First-principles data

- Pt<sub>3</sub>Rb<sub>4</sub>S<sub>5</sub> (P6<sub>3</sub>/mcm, hexagonal): DFT-r2SCAN V/N 27.1 Å^3/atom
- ULi<sub>4</sub>O<sub>5</sub> (I4/m, tetragonal): DFT-r2SCAN V/N 9.9 Å^3/atom